Formula, Symmetry, Method, Result
CaCoO₃, "P2₁/m, #11", r²SCAN+U, distance between the nearest cobalt and oxygen atoms 1.86 Å; distance between the nearest calcium and oxygen atoms 2.31 Å
HfTiNi₄, "F4̄3m, #216", r2SCAN, smallest nickel–nickel separation d_min 2.38 Å; distance between the nearest hafnium and nickel atoms 2.80 Å; distance between the nearest titanium and nickel atoms 2.80 Å